Calculated properties

Crystal & Symmetry & Case & Method & Calculated maximum bandgap in the neighbourhood of the Fermi energy [eV] & Calculated occupied-unoccupied gap [eV] \\
\hline
Pb₇S₂Se₂Te₃ & P1̄, triclinic & Sn(Pb) center (next to 2 S and 4 Se), 1 of 14 replaced & optB88-vdW & 0.608 & 0.608 \\